Calculated properties

Ac2MgN2Br2 (I4/mmm) / HSE06 / calculated energy band gap 1.57 eV
Y2Ni3PtP4 (P-4m2) / HSE06 / calculated energy band gap 0.00 eV